DFT results

Ru on Hf's site in amorphous Hf41Si11N48 (mean over sites) was studied in DFT (r2SCAN) (remark: not checked against measurements; a learned potential made the glass; some hops don't start from their lowest state; the electronic state varies in some hops; sites were chosen for an easy hop of the host's atom), where its activation energy of the vacancy hop relative to Hf's own (barrier difference less binding) equals -0.33 eV.